{"compound": "Zr₂TiMoSi₄", "space_group": "Pm", "method": "MACE-MPA-0 (machine-learned potential)", "enthalpy of formation [eV per atom]": -0.71}
{"compound": "Sr₅Bi₂OTe", "space_group": "P4/mmm", "method": "hybrid DFT (HSE06)", "enthalpy of formation [eV per atom]": -1.66}
{"compound": "Fe₂Se₃O₁₂", "space_group": "P2₁/c", "method": "DFT (r2SCAN)", "remark": "not the ground state", "enthalpy of formation [eV per atom]": -0.92}
{"compound": "CoPt₆Mn₅", "space_group": "Cmmm", "method": "PET-OMat-S (machine-learned potential)", "enthalpy of formation [eV per atom]": -0.33}
{"compound": "VHg", "space_group": "Pm-3m", "method": "RPA@PBEsol", "remark": "not the ground state; doubtful: it includes the strain energy of another functional's geometry", "enthalpy of formation [eV per atom]": 0.35}
{"compound": "CaSbNO₂", "space_group": "I4/mcm", "method": "LAK", "enthalpy of formation [eV per atom]": -1.59}
{"compound": "IrSbTe", "space_group": "P2₁/c", "method": "DFT (r2SCAN)", "enthalpy of formation [eV per atom]": -0.50}
{"compound": "Ba₃Pb₄", "space_group": "Immm", "method": "DFT (PBEsol)", "enthalpy of formation [eV per atom]": -0.52}